| crystal | space group | case | method | formation energy [eV per atom] | experiment |
|---|---|---|---|---|---|
| NaCdBi | F-43m | - | r2SCAN | -0.3 | - |
| silver barium yttrium sulfide Ag5Ba2YS6 | C2/m, #12 | - | r2SCAN | -1.2 | - |
| InOCl | Pmmn | - | HSE06+D3 | -1.5 | - |
| C4N4NiZn | Cmcm, #63 | without spin polarization | r2SCAN | 0.2 | - |
| strontium silver scandium sulfide SrAgScS3 | Cmcm, #63 | - | PBEsol | -1.6 | - |
| Li4Au2InSn intermetallic | I-42d, #122 | - | r2SCAN | -0.5 | - |
| BrO3Rb | R3m, #160 | - | r²SCAN+rVV10 | -0.7 | formation enthalpy -367 kJ/mol, or -0.761 eV/atom (298.15 K) |
| NbS2Cl2 | C2/m | - | r²SCAN+rVV10 | -1.3 | - |